Computed values

MoTi$_{2}$SnS$_{8}$ (space group No. 156) | DFT (LDA) | density of states within about 0.4 eV of the Fermi level 0.308 states/eV per atom